Calculated properties

At the r2SCAN meta-GGA level, a substitutional aluminum impurity at the hafnium site in monoclinic HfO₂ (in the q = +1 charge state) shows an off-center displacement of Al of 0.46 angstrom. At the r2SCAN meta-GGA level, Al on Ge's site in rutile GeO2 (space group P42/mnm) (charge -1) shows an off-center displacement of Al of 0.00 angstrom. According to r2SCAN meta-GGA, Al on In's site in zinc-blende InAs (space group F-43m) (neutral) has an off-center displacement of Al of 0.00 angstrom.